{"compound": "AlN(10-10), with one NH2 on each top Al and one H on each top N", "system": "band of the Al-N stretch of NH2 bonded to Al (mixed with the motion of the slab's own bonds; rock of NH2 bonded to Al; 4 modes per cell) at the reacting site before the step N-H* + Hf(NMe2)4 → N-Hf(NMe2)3* + HNMe2, 0.9 nm² cell", "method": "DFT (PBEsol)", "harmonic wavenumber (intensity-weighted mean) [cm-1]": 707}
{"compound": "Si(100)-(2×1), with one NH2 and one H on each dimer, and every NH2 on the same side of the row", "system": "band of the bend of SiH bonded to three Si (2 modes per cell) at the reacting site after the step N-H* + Hf(NEtMe)4 → N-Hf(NEtMe)3* + HNEtMe, 1.2 nm² cell", "method": "rev-vdW-DF2", "remark": "the product may have lower forms", "harmonic wavenumber (intensity-weighted mean) [cm-1]": 582}
{"compound": "hydroxyl-covered (0001) facet of hexagonal-phase La2O3 (10.0 OH/nm²)", "system": "band of the O-H stretch of hydrogen-bonded OH bonded to Hf and two La (one mode per cell) at the reacting site before the step O-H* + O-HfCl3* → (O)2HfCl2* + HCl (earlier: HfCl4 binds at O-H and loses Cl as HCl), supercell cross-section 1.2 nm²", "method": "rev-vdW-DF2", "remark": "such values missed their lab check in r2SCAN+rVV10; one of several forms of this termination", "harmonic wavenumber [cm-1]": 3433}
{"compound": "Ru(0001) (clean)", "system": "band of the antisymmetric deformation of CH3 bonded to N (the lower in wavenumber of 2 such; 2 modes per cell) at the reacting site after the step SiMe3* → SiMe2* + Me* (earlier: SiMe3(NMe2) dissociates at its bond to NMe2), supercell cross-section 1.0 nm²", "method": "r2SCAN+rVV10", "remark": "such values missed their lab check in r2SCAN+rVV10; the product may have lower forms", "harmonic wavenumber (intensity-weighted mean) [cm-1]": 1389, "harmonic wavenumber with D in place of H [cm-1]": 997}
{"compound": "4H-SiC", "space_group": "P63mc", "system": "P on Si's site next to a vacancy of C, 4H polytype, charge +2, C3v symmetry, local vibrational mode: the only one, mostly of atoms other than the defect's P, in a phonon gap", "method": "RPBE at r2SCAN's lattice", "remark": "its lab check passed, but had no case like this", "harmonic wavenumber [cm-1]": 711}
{"compound": "hydroxylated anatase TiO2(001), with 4.7 terminal OH per nm²", "system": "band of the O-H stretch of OH bonded to Ti (one mode per cell), 1.3 nm² cell", "method": "rev-vdW-DF2", "remark": "such values missed their lab check in r2SCAN+rVV10; the real surface's full reconstruction is left out", "harmonic wavenumber [cm-1]": 3676}
{"compound": "hydroxylated α-Al2O3(0001), with 15.3 bridging OH per nm²", "system": "band of the Mo-O stretch of O bonded to Al and Mo (one mode per cell) at the reacting site after the step O-MoCl4* + H2O → O-MoCl3(OH)* + HCl (earlier: MoCl5 binds at O-H and loses Cl as HCl), 1.4 nm² cell", "method": "rev-vdW-DF2", "remark": "such values missed their lab check in r2SCAN+rVV10; the product may have lower forms", "harmonic wavenumber [cm-1]": 865}
{"compound": "(101) surface of α-cristobalite SiO2 with 4.9 Q³ silanols/nm²", "system": "gain peak (mostly the O-H stretch of hydrogen-bonded OH bonded to Hf and Si) in the infrared difference spectrum (after less before, reacting groups only, field normal to the surface, 20 cm-1 line width) of the step Hf-O-H* + InMe3 → Hf-O-InMe2* + CH4 (earlier: HfCl4 binds at O-H and loses Cl as HCl, then H2O replaces the grafted group's Cl with OH, releasing HCl (three times)), supercell cross-section 1.6 nm²", "method": "r2SCAN+rVV10", "remark": "such values missed their lab check in r2SCAN+rVV10; the product may have lower forms", "harmonic wavenumber [cm-1]": 3617}
{"compound": "germanium (001) (clean, 2x1 reconstruction)", "system": "band of the antisymmetric deformation of CH3 bonded to Si (2 modes per cell) at the reacting site after the step SiH3CH3(g) → SiH2CH3* + H* (at the two atoms of one dimer (bare Ge and bare Ge)), supercell cross-section 2.6 nm²", "method": "r2SCAN+rVV10", "remark": "the product may have lower forms", "harmonic wavenumber (intensity-weighted mean) [cm-1]": 1438, "harmonic wavenumber with D in place of H [cm-1]": 1038}
{"compound": "amorphous InGaZnO4 with 6.9 OH per nm²", "system": "band of the bend of OH bonded to Ga and In (mixed with the bend of OH bonded to two Zn; the lower in wavenumber of 2 such; one mode per cell) at the reacting site before the step O-SiH3* + H2O → O-SiH2(OH)* + H2 (earlier: SiH3(NiPr2) binds at O-H and loses NiPr2 as HNiPr2), 1.2 nm² cell", "method": "rev-vdW-DF2", "remark": "such values missed their lab check in r2SCAN+rVV10; one small patch, and a learned potential made the glass", "harmonic wavenumber [cm-1]": 799}
{"compound": "β-phase Si3N4 (0001) surface with areal densities of 6.0 NH2/nm² and 6.0 NH/nm²", "system": "band of the umbrella of CH3 bonded to C (one mode per cell) at the reacting site after the step N-H* + Si(nPr)(OMe)3 → N-Si(nPr)(OMe)2* + MeOH, supercell cross-section 1.5 nm²", "method": "r2SCAN+rVV10", "remark": "such values missed their lab check in r2SCAN+rVV10; the product may have lower forms", "harmonic wavenumber [cm-1]": 1387}
{"compound": "(110) face of zinc-blende ZnS covered with one H2S per outermost zinc atom, with one in three molecules dissociated into SH and H", "system": "band of the S-H stretch of weakly hydrogen-bonded SH2 bonded to Zn (the higher in wavenumber of 2 such; one mode per cell) at the reacting site before the step S-H* + HfCl4 → S-HfCl3* + HCl, supercell cross-section 1.2 nm²", "method": "DFT (PBEsol)", "harmonic wavenumber [cm-1]": 2280}
{"compound": "Rh(111) (clean)", "system": "band of the in-plane vibration of H bonded to three Rh (8 modes per cell) at the reacting site after the step SiH3* → SiH2* + H* (earlier: SiH4 dissociates at its bond to H), supercell cross-section 1.0 nm²", "method": "DFT (PBEsol)", "remark": "such values missed their lab check in r2SCAN+rVV10; two H had left the Si atom beforehand, which the equation doesn't show; the product may have lower forms", "harmonic wavenumber (intensity-weighted mean) [cm-1]": 818}
{"compound": "hydroxyl-terminated bixbyite Y2O3(111) with 3.1 bridging OH groups per square nanometer", "system": "band of the antisymmetric deformation of CH3 bonded to Si (6 modes per cell) at the reacting site after the step O-H* + SiMe3(NMe2) → O-SiMe3* + HNMe2, supercell cross-section 1.9 nm²", "method": "r2SCAN+rVV10", "remark": "such values missed their lab check in r2SCAN+rVV10; the product may have lower forms", "harmonic wavenumber (intensity-weighted mean) [cm-1]": 1462, "harmonic wavenumber with D in place of H [cm-1]": 1055}
{"compound": "hydroxylated m-ZrO2(001) (7.5 μ-OH per nm²)", "system": "gain peak (mostly the O-H stretch of hydrogen-bonded OH bonded to two Zr; the higher in wavenumber of 2 such) in the infrared difference spectrum (after less before, reacting groups only, field normal to the surface, 20 cm-1 line width) of the step O-H* + SiMe3(NMe2) → O-SiMe3* + HNMe2, supercell cross-section 1.1 nm²", "method": "r2SCAN+rVV10", "remark": "such values missed their lab check in r2SCAN+rVV10; the product may have lower forms", "harmonic wavenumber [cm-1]": 3420}
{"compound": "wurtzite OZn", "space_group": "#186", "system": "S_O defect, charge 0, C3v symmetry, local vibrational mode: the 2nd highest of 2, mainly a stretch of Zn-S, in a phonon gap", "method": "r2SCAN meta-GGA", "remark": "its lab check passed, but had no case like this", "harmonic wavenumber [cm-1]": 350, "harmonic wavenumber (³⁴S in place of ³²S at the defect's S) [cm-1]": 344}
{"compound": "Ir(111) (clean)", "system": "band of the rock of CH2 bonded to two C (mixed with the rock of CH3 bonded to C; the higher in wavenumber of 2 such; one mode per cell) at the reacting site after the step Ru(EtCp)2 → C14H17Ru* + H* (Ru(EtCp)2 dissociates at a C-H bond of an ethyl's CH3), supercell cross-section 1.0 nm²", "method": "rev-vdW-DF2", "remark": "such values missed their lab check in r2SCAN+rVV10; the product may have lower forms", "harmonic wavenumber [cm-1]": 769}
{"compound": "ZB InP", "system": "O_i defect, charge 0, C1 but nearly Cs symmetry, local vibrational mode: the 4th highest of 5 found about its light atoms, mostly of atoms other than the defect's O", "method": "r2SCAN meta-GGA", "remark": "the defect has a further local mode, which wasn't calculated; may lie within the host's longitudinal optical band", "harmonic wavenumber [cm-1]": 354}
{"compound": "hydroxylated m-HfO2(001) (7.6 μ-OH per nm²)", "system": "band of the antisymmetric Hf-O stretch of OH bonded to two Hf (mixed with the symmetric Hf-O stretch of OH bonded to two Hf; Hf-O stretch of OH bonded to two Hf; 2 modes per cell) at the reacting site after the step O-H* + O-HfCl3* → (O)2HfCl2* + HCl (earlier: HfCl4 binds at O-H and loses Cl as HCl; one surface proton had also moved), supercell cross-section 1.1 nm²", "method": "rev-vdW-DF2", "remark": "such values missed their lab check in r2SCAN+rVV10; the product may have lower forms; less sure, as it couples to atoms that were held", "harmonic wavenumber (intensity-weighted mean) [cm-1]": 512}
{"compound": "Al(111) (clean)", "system": "band of the antisymmetric Mo-Cl stretch of Cl bonded to Al and Mo (mixed with the antisymmetric Al-Mo stretch of Mo bonded to four Al and four Cl; Al-Cl stretch of Cl bonded to Al and Mo; one mode per cell) at the reacting site after the step MoCl5 → MoCl4* + Cl*, supercell cross-section 1.1 nm²", "method": "rev-vdW-DF2", "remark": "such values missed their lab check in r2SCAN+rVV10; the product may have lower forms", "harmonic wavenumber [cm-1]": 315}
{"compound": "wurtzite GaN", "system": "nearest-neighbor S_N–V_N pair, charge +1, C1 symmetry, local vibrational mode: the 2nd highest of 3, in a phonon gap", "method": "HSE06 at r2SCAN's lattice", "remark": "its lab check passed, but had no case like this", "harmonic wavenumber [cm-1]": 385}
{"compound": "clean Si0.25Ge0.75(001)-2×1", "system": "band of the symmetric C-H stretch of CH3 bonded to Si (one mode per cell) at the reacting site after the step SiH3CH3(g) → SiH2CH3* + H* (at the two atoms of one dimer (bare Si and bare Si)), 2.5 nm² cell", "method": "DFT (PBEsol)", "remark": "the product may have lower forms", "harmonic wavenumber [cm-1]": 2951}
{"compound": "zinc-blende Si0.5Ge0.5", "system": "nearest-neighbor P_Ge–O_i pair, an ordered alloy, charge +1, Cs symmetry, local vibrational mode: the 2nd highest of 7", "method": "PBEsol at r2SCAN's lattice", "harmonic wavenumber (64-site cell, one k-point) [cm-1]": 489}
{"compound": "α-OSn", "space_group": "#129", "system": "nearest-neighbor N_O–H_i pair, charge 0, C1 but nearly Cs symmetry, local vibrational mode: the 3rd highest of 4, a bend or wag of H across its bond to N", "method": "HSE06 at r2SCAN's lattice", "harmonic wavenumber [cm-1]": 658}
{"compound": "HfSiO4", "space_group": "I41/amd", "system": "F on O's site next to P on Si's site, charge -4, C1 symmetry, local vibrational mode: the highest of 3, mainly a stretch of O-P, in a phonon gap", "method": "HSE06 at r2SCAN's lattice", "remark": "its lab check passed, but had no case like this", "harmonic wavenumber [cm-1]": 794}
{"compound": "HfZrO4", "space_group": "Pc", "system": "W on Hf's site next to interstitial H, polar orthorhombic phase, Hf and Zr in alternate (001) planes, charge 0, C1 symmetry, local vibrational mode: the 3rd highest of 3", "method": "HSE06 at r2SCAN's lattice", "harmonic wavenumber [cm-1]": 1213}
{"compound": "Mo(110) (clean)", "system": "gain peak (mostly the umbrella of CH3 bonded to three Mo) in the infrared difference spectrum (after less before, reacting groups only, field normal to the surface, 20 cm-1 line width) of the step NMe2* → NMe* + CH3* (earlier: NMe2 is adsorbed alone), supercell cross-section 1.1 nm²", "method": "r2SCAN+rVV10", "remark": "such values missed their lab check in r2SCAN+rVV10; the product may have lower forms", "harmonic wavenumber [cm-1]": 1253}
{"compound": "zinc-blende AlAs", "space_group": "#216", "system": "nearest-neighbor Be_Al–Si_Al pair, charge 0, Cs symmetry, local vibrational mode: the 2nd highest of 3", "method": "HSE06 at r2SCAN's lattice", "harmonic wavenumber (64-site cell, one k-point) [cm-1]": 464}